DFT results

According to r²SCAN, YMg3Cu3 (P63/m) has a width of hyperbolic range of 0.00 eV and a mean interband ε2 from 800 to 2500 nm of 57.
According to r²SCAN, Sc2MoAg (P4/mmm, #123) has a width of hyperbolic range of 0.00 eV and a mean interband ε2 from 800 to 2500 nm of 38.